First-principles data

compound; symmetry; theory; result; observed
La2Ag4Zn3In; Amm2; DFT-r2SCAN; energy of formation -0.28 eV per atom; -
KCl; Cmcm; r2SCAN+D4; computed band gap 5.37 eV; KCl (rock-salt, Fm-3m): band gap 8.5 eV (approximate)